Simulation summary

DD-PBE0 on HSE06 geometries gives Ge replacing N (Ge$_\text{N}$) in beta-Si$_{3}$N$_{4}$ (charge +2, spin 1/2, on the N site with 3 Si at a mean 1.73 Å, about C1 symmetry, nucleus: Si with 3 N at 1.68 to 1.70 Å and 1 Ge at 2.35 Å, 2.35 Å from the atom with the most spin) (remark: this charge is never the stable one) a net spin on the atom (in its Voronoi cell) of 0.153 electrons.
HSE06 hybrid DFT predicts that a B-vacancy complex (B$_\text{Si}$–V$_\text{Si}$) in c-Si (charge 0, spin 1/2, about Cs symmetry, nucleus: Si with 3 Si at 2.37 to 2.47 Å, 3.7 Å from the atom with the most spin, mean of 2 alike) has a net spin on the atom (in its Voronoi cell) of 0.036 electrons, a net s spin on the atom (in its PAW sphere) of 0.005 electrons, a net p spin on the atom (in its PAW sphere) of 0.007 electrons and a net d spin on the atom (in its PAW sphere) of 0.002 electrons.